First-principles data

With PBEsol, we obtain for wurtzite AlN with La on 16.7% of the cation sites, with the dopants filling adjacent basal planes in turn (stress-free, Al40La8N48 cell) a clamped static relative permittivity perpendicular to the c axis of 12.91 and an ε33^S (static) of 13.36.

Calculations on the reaction Pt(MeCp)(CH3)3(g) + H2(g) → Pt(s) + cyclo[C(CH2)CHCHCHCH](g) + 3 CH4(g) with ωB97M(2) with measured sublimation enthalpies (remark: the same calculation in ωB97M-V missed its lab check) yield an enthalpy of reaction at 298 K of -1.86 eV.

Calculations on the aqueous cleavage of the Ge-H bond of GeH3-H by OH⁻ (3 further explicit waters, etchant at 1 mol/L, associative path) with ωB97M-V/SMD//B3LYP-D4 (remark: this method missed its lab check; in ωB97M-V/SMD it lies below a neighboring minimum, so is no barrier from that side) yield a Gibbs energy of activation Δ‡G for TS1 measured from the isolated reactants (formation of the Ge-O bond, 25 °C) of 101.0 kJ mol⁻¹.

With rev-vdW-DF2, we obtain for Ta(HCl)NCl3 adsorbed on N-terminated ε-TaN(10-11) (remark: some starts fell apart, so it may be short-lived) a r(Ta–N) within the adsorbate of 1.87 Å.